Simulation summary

r²SCAN+rVV10 gives Ga1 In1 Mg1 Te4 (space group I-4, no. 82) a shear modulus G of 16 GPa and an elastic modulus (E) of 42 GPa.
LDA gives B1 scandium monosulfide a bulk modulus B of 120 GPa.
r²SCAN gives the α-tantalum hemicarbide (01-12) surface (space group P-3m1, no. 164) a surface formation energy of 3.15 J m⁻².
r²SCAN predicts that B2 Co5 Si1 (space group I4/mcm, no. 140) (remark: the magnetic order is undecided) has a largest atom-resolved magnetic moment of 1.25 μB, a volume magnetization μ0M of 0.86 T, a magnitude of the spin polarisation of the Fermi-level density of states of 3 % and a min(E_non-FM) − EFM of 2 meV per magnetic atom.
r²SCAN predicts that Sc2 Se1 Sn1 (space group R-3m, no. 166) has a crystallographic density Dx of 5.19 g/cm3, an energy above the lowest-energy combination of other phases of 70 meV atom⁻¹, a cohesion energy of 4.67 eV/atom and a DOS at EF of 0.33 per eV per atom.
G0W0 from HSE06 predicts that As2 Ca4 S1 (space group I-42d, no. 122) has a minimum direct energy gap Eg from HSE06-based G₀W₀ of 2.97 eV and a difference between the lowest direct and fundamental band gaps (E_dir − Eg) from G₀W₀ on top of HSE06 of 0.00 eV.
r²SCAN predicts that the Al2 Ca1 Ge2 O8 (0001) surface (space group P-3, no. 147) (remark: may be polar) has a surface formation energy of 2.39 J m⁻².
r²SCANh predicts that chalcopyrite-type LiPN2 has a computed band gap of 5.10 eV.
r²SCAN predicts that O6 Sc3 Y1 (space group P21/m, no. 11) has a shear modulus G of 91 GPa and an elastic modulus (E) of 235 GPa.
HSE06 gives Al1 Cd1 Cu1 Te3 (space group I-42d, no. 122) a computed smallest direct band-gap energy Eg,dir of 1.83 eV and a bandgap calculated with spin–orbit coupling (SOC) of 1.58 eV.
DD-RSH-CAM gives diopside (CaMgSi2O6) (space group C2/c) a computed band gap of 9.26 eV.
r²SCAN+DMFT at 600 K with a fixed double counting, paramagnetic gives Fe3 Ir1 Sc2 (space group P63/mmc, no. 194) (double counting: fixed, bands: r2scan, kelvin: 600) a computed paramagnetic-phase band gap from dynamical mean-field theory of 0.0 eV, a maximum single-axis long-lived local moment of the paramagnetic phase from DMFT of 0.97 μB and a largest single-axis instantaneous local moment from dynamical mean-field theory of 2.03 μB.
r²SCAN gives Mo2 Nb1 O6 (space group P42/mnm, no. 136) a net magnetization of 0.00 Bohr magnetons per atom.
r²SCAN gives O3-NaScO2 a crystallographic density Dx of 3.58 g/cm3, an energy above the lowest-energy combination of other phases of -196 meV atom⁻¹ and a cohesion energy of 5.81 eV/atom.
r²SCAN predicts that Pd2 Sn3 (space group P63/mmc, no. 194) has a net magnetization of 0.00 Bohr magnetons per atom.
r²SCAN+rVV10 gives PbS2 (space group P-3m1) a crystallographic density Dx of 6.18 g/cm3, an energy above the lowest-energy combination of other phases of 359 meV atom⁻¹ and a cohesion energy of 3.17 eV/atom.
r²SCAN predicts that Fe4 O9 Ti2 (space group Cc, no. 9) has a largest atom-resolved magnetic moment of 3.64 μB, a volume magnetization μ0M of 0.00 T and a min(E_non-FM) − EFM of -92 meV per magnetic atom.
r²SCAN predicts that Hg1 La1 Rh1 (space group P-62m, no. 189) has an enthalpy of formation of -0.67 eV/atom.
r²SCAN predicts that the Co1 Fe8 (210) surface (space group I4/mmm, no. 139) has an electron work function of 4.24 eV.
r²SCAN+rVV10 gives Sr(OH)2 (strontium hydroxide) (space group Pnma, no. 62) a cell volume per atom of 11.4 Å³/atom.
r²SCAN+rVV10 predicts that Cd1 Mg2 Te3 (space group Cc, no. 9) has an enthalpy of formation of -0.86 eV/atom.
r²SCAN gives the (001) surface of Zr2Nb2C3 (space group C2/m) an electron work function of 3.58 eV.
PBEsol predicts that Ca1 Co1 In5 (space group P4/mmm, no. 123) has a bulk modulus B of 63 GPa.
HSE06 predicts that Ge1 Os1 (space group P213, no. 198) has a computed band gap of 0.94 eV.